Computed values

Formula & Space group & Case & Theory & Remark & Isotropic ¹⁷O hyperfine coupling a [MHz] & Axial ¹⁷O hyperfine coupling b (A∥ = a + 2b) [MHz] & Quadrupole coupling eQVzz/h of ¹⁷O [MHz] & Field-gradient asymmetry η & Net spin on the atom (in its Voronoi cell) [electrons] & Net s spin on the atom (in its PAW sphere) [electrons] \\
\hline
monoclinic hafnia & No. 14 & hafnium-site lead (Pb_Hf), charge -1, spin 1/2, about C1 symmetry, nucleus: O with 2 Hf at 2.02 to 2.04 Å and 1 Pb at 2.29 Å, 2.29 Å from the atom with the most spin & HSE & this charge is never the stable one & -23.5 & -10.2 & 1.28 & 0.54 & 0.062 & 0.003 \\